formula & symmetry & case & method & remark & result \\
\hline
Al vacancy near the interface of SiO$_{2}$ on polar Al$_{0.25}$Ga$_{0.75}$N surfaces & - & 0.6 Å into the Al0.25Ga0.75N from interface 1, the metal face, (0001), of Al0.25Ga0.75N against SiO2, at a site bonded to 3 N + 1 O & DFT-HSE06 & one site in one model; this method missed its lab check & A$_{iso}$(14N) of the atom with the highest spin population, q = +2 18.9 MHz \\
clean InN(0001)-2×2 with In adatoms & - & reaction H2(g) → H* + H* (dissociative adsorption; H goes to the In adatom and H to the In rest atom) at an adatom and the nearest rest atom (bare In and bare In), 1.30 nm² cell & r²SCAN+rVV10 & this method missed its lab check on barriers; its electronic state is in doubt; the path was followed in a higher electronic state & reverse barrier 1.17 eV \\
amorphous In$_{3}$GaZn$_{2}$O$_{8}$ with an amorphous Al$_{2}$O$_{3}$ overlayer & - & O atom (bonded to 2 Al at 1.72 to 1.93 Å and 1 In at 2.11 Å; 2.4 Å from the defect's centre; 0.9 Å into the amorphous Al2O3 from the interface) at an O vacancy (charge +2; 0.1 Å into the amorphous In3GaZn2O8 from the interface) in a stack & PBEsol ΔSCF on HSE06 geometries & atoms' shifts narrowly missed their lab check; one small model of the interface; includes a wider rearrangement of the stack; atoms move off their sites & O 1s core-electron binding energy shift (ΔCEBE), zeroed at the interior average of the amorphous Al$_{2}$O$_{3}$ film without the defect -0.17 eV; initial-state contribution to the O 1s core-level shift relative to the mean line position inside defect-free amorphous Al$_{2}$O$_{3}$ 0.38 eV; screening contribution to the O 1s binding-energy shift with respect to the average inside the a-Al$_{2}$O$_{3}$ without the defect -0.55 eV \\
zinc-blende SiC & - & Mn substitutional on Si ($\mathrm{Mn_{Si}}$), +1 charge state with 2 unpaired e⁻ & r²SCAN + T-matrix & not checked against measurements; the defect's scattering is probably a little low; a charged defect's resonance can depend on the cell's size; leaves out scattering by the defect's spin or reorientation & ν$_{res}$, lowest resonant scattering frequency of phonons, sharp or broad, from phase shifts 7.2 THz \\
β-Si$_{3}$N$_{4}$ (0001) surface without adsorbates & - & surface N atom (bonded to H and 2 Si; 0.3 Å below the adsorbate-free surface's top heavy atom) beside reacted SiH(NMe2)3 (split into C6H18N3Si (on N and Si) and H (on N)), adsorbed at an areal density of 0.67/nm² & r²SCAN+rVV10 & the surface is metastable, as it has a lower form; other products may be lower & interatomic distance between bonded N and H atoms 1.01 Å; shortest N-Si bond distance 1.69 Å; longest N–Si bond length 1.74 Å \\
pristine amorphous HfO$_{2}$ surface & - & etch step Br2(g) → Br (on 1 Hf and 1 O) + Br (on 1 Hf) (Br2 breaking its Br-Br bond), 1.19 nm² slab cell & RPBE//r²SCAN+rVV10 & not checked against measurements; a lower path may exist; one patch of a glass that a learned potential made & activation energy referenced to the starting configuration of the path 0.27 eV; TS energy relative to separated reactants 0.29 eV; reverse barrier 0.13 eV; E$_{a}$,overall (largest rise from any state to a later one) 0.29 eV \\
bulk crystalline CaF$_{2}$ & Fm-3m & etch reaction CaF2(s) + H(Me2amd)(g) → CaF(Me2amd)(g) + HF(g) (Me2amd = N,N'-dimethylacetamidinate) & ωB97M-V//r²SCAN+rVV10 & only r2SCAN+rVV10 has a lab check's verdict & overall reaction energy per removed atom 4.81 eV \\
amorphous SiO$_{2}$ with 4.1 OH/nm² & - & band of the bend of CH bonded to two C and Hf (mixed with the C-C stretch of CH bonded to two C and Hf; the highest in wavenumber of 6 such; 2 modes per cell) at the reacting site after the step O-H* + (O)2Hf(C5H5)(NMe2)* → (O)3Hf(C5H5)* + HNMe2 (earlier: HfCp(NMe2)3 binds at O-H and loses NMe2 as HNMe2, then the grafted group loses NMe2 as HNMe2 to another O-H), 1.5 nm² per periodic cell & r²SCAN+rVV10 & such values missed their lab check in r2SCAN+rVV10; one small patch, and a learned potential made the glass; the product may have lower forms & mean harmonic wavenumber weighted by IR intensity 1465 cm-1; harmonic band position after H → D exchange 1351 cm-1 \\
tungsten interfacial diffusion at the coincidence-lattice interface of Mo(110) against Ta-terminated WC-type TaN(0001) & - & 15:14 surface unit cells, twist angle 0.4°, in-plane strain in TaN of 1.4% and -0.7% & RPBE & the same calculation in r2SCAN missed its lab check; an idealized interface & migration barrier of the W_Mo–V_Mo complex in the [$\bar{1}$11] direction 1.66 eV; migration barrier of the W_Mo–V_Mo complex in the [1$\bar{1}$2] direction 1.36 eV \\
hydroxylated α-Al2O3(0001), with 15.3 bridging OH per nm² & - & reaction O-AlMe(OiPr)* + N2O → O-Al(OMe)(OiPr)* + N2 (oxidant's insertion; following O-H* + AlMe2(OiPr) → O-AlMe(OiPr)* + CH4; the grafted Al is bonded to one O and one OH of the surface), 1.37 nm² cell & r²SCAN+rVV10 & - & zero-point vibrational energy (ZPVE) correction to the barrier from the adsorbed state -0.06 eV; zero-point energy correction to the transition-state energy relative to the separated reactants -0.04 eV; ZPE correction to the pre-reaction adsorption energy 0.01 eV; ZPE correction to the reaction energy from separated reactants to separated products 0.02 eV \\
Ru on the Al sublattice at the Σ7 (321)[$\bar{1}$11] symmetric tilt GB of CsCl-ordered NiAl & - & Γ = 1/0.92 atoms/nm² & DFT-r2SCAN & not checked against measurements & solute binding energy at the most stable site relative to a substitutional site in bulk NiAl, negative if bound -0.62 eV \\
a-Al$_{2}$O$_{3}$-coated MoS$_{2}$ monolayer & - & S atom (bonded to 3 Mo at 2.36 to 2.37 Å; 3.2 Å from the defect's centre; 1.4 Å into the monolayer MoS2 from the other interface) at an S vacancy (charge -2; spin moment 2 μB; 1.6 Å into the monolayer MoS2 from the interface) in a stack & PBEsol ΔSCF on HSE06+D3(BJ) geometries & atoms' shifts narrowly missed their lab check; one small model of the interface; the mean of any spin-split line & S 2p core-level shift relative to the same atom in the defect-free structure -1.01 eV \\
O vacancy near the interface of SiO$_{2}$ on the polar faces of 4H-SiC & - & 5.2 Å into the amorphous SiO2 from interface 1, the Si face, (0001), of 4H-SiC against SiO2, total charge 0, reaction: Si-Si + NH3 → Si-NH2 + H-Si & r²SCAN+rVV10 & one path at one site in one model; an end point may not be fully relaxed; more than one step, with one saddle converged; not checked against measurements & ΔE$_{TS}$ vs. neutral site + NH$_{3}$(g) 0.58 eV \\
the reaction Ni(CH2CHCH2)(Cp)* → Ni(CH2CHCH2)* + (Cp)* on Ni-terminated δ-Ni2Si(100) (axes b < a < c) precovered with 22.9 Ni per nm² & - & 1.05 nm² cell & harmonic transition-state theory on r²SCAN+rVV10//rev-vdW-DF2 & the same calculation in rev-vdW-DF2 missed its lab check on clean surfaces' barriers; may include the slab's own magnetism; an adsorbate's ring lies on the surface, and has nearly left its metal; an adsorbed state may be short-lived; the program warned about an electronic state; may be too fast, as any rise to the separated fragments isn't counted & lg(k$_{fwd}$/s⁻¹) at 200 °C 11.0; lg(k$_{fwd}$/s⁻¹) at 300 °C 11.2; lg(k$_{fwd}$/s⁻¹) at 400 °C 11.3 \\
a bilayer of WSiGeN4 (N-Ge-N-W-N-Si-N from the bottom) on MoSi2N4 sliding from AbBcBbA BcCaCcB to AbBcBbA CaAbAaC stacking & - & sites lettered from the bottom, anions in capitals, strained to a common lattice & HSE06-D3(BJ) on r²SCAN+rVV10 geometries & not checked against measurements & change in the potential step ΔV = V(vacuum above) − V(vacuum below) -219.6 mV; switchable 2D sheet polarization (half the size of the change in dipole per area normal to the plane) 0.972 pC/m \\
bare Cu2O(111) & - & F atom (in C5HF6O2; bonded to C; one of 6 alike) of reacted hexafluoroacetylacetone (enol) (split into C5HF6O2 (on Cu) and H (on O)), coverage 0.81 per nm² & r²SCAN on r²SCAN+rVV10 geometries & another termination may be more stable; the surface is metastable, as it has a lower form; includes a rearrangement of the slab; other products may be lower; less sure, as electrons probably drifted into a level that the hole pulls down & Bader charge of F with the core hole (hole charge included) 0.07 e; increase in the adsorbate's Bader electron population with the core hole (an overestimate of the charge transfer) 0.25 \\
a-InGaZnO (In:Ga:Zn = 1:3:2) & - & O atom (neighbours Ga at 1.94 Å (which has 4 O), Zn at 1.98 Å (4 O), Ga at 1.99 Å (6 O); 2.19 Å from the defect) at an O vacancy (charge 0; the missing O was bonded to 3 Ga; nearest metals Ga at 1.6 Å, Ga at 2.5 Å, Zn at 2.6 Å, Ga at 2.6 Å and Ga at 3.3 Å) & LAK on r²SCAN geometries & such values missed their lab check; a learned potential made the glass & nuclear quadrupole coupling constant C_Q of ¹⁷O -3.68 MHz; η$_{Q}$ 0.38 \\
perovskite SrTiO3 with 1 Nd for Sr and 1 Al for Ti in 8 formula units & - & one quasi-random cell, stress-free, space group P1, pseudocubic axes a ≤ b ≤ c, single domain at 0 K and fixed strain & DFT-PBEsol & the same calculation in r2SCAN+rVV10 missed its lab check; the cell is polar, so this may be a frozen ferroelectric's response; omits the quantum motion that keeps real SrTiO3 non-polar & lowest principal static dielectric constant 122; intermediate principal component of the diagonalized static dielectric tensor 215; largest principal component of the total (electronic + ionic) static dielectric tensor 301 \\
amorphous indium-zinc oxide (2:1 In:Zn) & - & O atom (neighbours In at 2.13 Å (which has 6 O), In at 2.17 Å (6 O), In at 2.17 Å (5 O); 2.62 Å from the defect) at an O vacancy holding two H (charge 0; as two H on metals; the missing O was bonded to 2 In and 2 Zn; nearest metals Zn at 2.1 Å, In at 2.3 Å, In at 2.5 Å, In at 3.0 Å and Zn at 3.3 Å) & DFT-r2SCAN & such values missed their lab check; a learned potential made the glass; includes a lasting rearrangement of the glass & nuclear quadrupole coupling constant C_Q of ¹⁷O 2.71 MHz; η$_{Q}$ 0.56 \\
a-Al$_{2}$O$_{3}$ between two TaN(001) contacts (4.8 extra O/nm²) & - & Al atom (bonded to 1 F at 1.71 Å and 3 O at 1.75 to 1.79 Å; bonded to the added F; 3.5 Å into the amorphous Al2O3 from the electrode's outer plane) at interstitial F (2.0 Å into the amorphous Al2O3 from the electrode's outer plane) in a stack & PBEsol ΔSCF on r²SCAN geometries & atoms' shifts narrowly missed their lab check; one small model of the interface; the stack has a lower, rebuilt form; the shift's zero is unsure by a few tenths of an eV; the frozen core made Al's shifts 12% off in test molecules & Al 2p core-level shift (CLS) referenced to the average binding energy 3 to 5.5 Å from the metal in amorphous Al$_{2}$O$_{3}$ with the defect absent 0.57 eV; initial-state component of the Al 2p CLS vs. the mean line in defect-free a-Al$_{2}$O$_{3}$ at 3–5.5 Å from the metal 0.47 eV; final-state binding-energy shift ΔE$_{final}$ of Al 2p w.r.t. the site average in pristine a-Al$_{2}$O$_{3}$ at a distance of 3 to 5.5 Å from the metal 0.10 eV \\
α-SnO & - & Hf substitutional on Sn ($\mathrm{Hf_{Sn}}$) & DD-RSH-CAM & a charge may not be stable; a further charge may be stable; this method missed its lab check & highest stable defect charge state 2 e \\
TiSi$_{2}$(131) surface step SiBr$_{2}$I$_{2}$(ad) → SiBrI$_{2}$(ad) + Br(ad) (Strukturbericht C54, Si/Ti-terminated, cell edges a < b < c) & - & - & optB88-vdW//rev-vdW-DF2 & the same calculation in rev-vdW-DF2 missed its lab check; it probably has a faster way to split; an earlier saddle may be higher; a reactant or product has no intact minimum & apparent activation barrier, referenced to the gas-phase reactant -2.84 eV \\
initially clean Si(100)-p(2×2) (asymmetric dimers) with 13.5 Cl/nm² added & - & recoil ejection of SiCl3 from the surface, kick along the outward normal to the group SiCl3 as a whole, which has 1 Si-Si bond to the surface and whose Si lies 1.88 Å below the highest atom, 1.18 nm² cell at 0 K, one trajectory after a recoil of 3.445 eV, the departing fragment being the kicked atoms with any ligands that hung on them, less any that have broken away & r²SCAN molecular dynamics & may be off, as the trajectory didn't conserve energy well & surface-ward force on the departing fragment at 532.43 fs -0.29 eV/Å; surface-ward force on the departing fragment at 774.89 fs -0.95 eV/Å; surface-ward force on the departing fragment at 890.15 fs 0.11 eV/Å \\
S at the coincidence interface of Ir(111) with N-terminated wurtzite AlN(000-1) & - & one solute atom per 0.77 nm², matched at 4:3 surface cells, rotated by 30°, AlN strained by 1% and 1% & DFT-r2SCAN & not checked against measurements; an idealized interface, with no sites tried inside the AlN; the fracture surfaces are metastable & free-surface segregation energy of a substitutional solute in iridium, segregated to the Ir fracture surface (negative if bound) -5.83 eV \\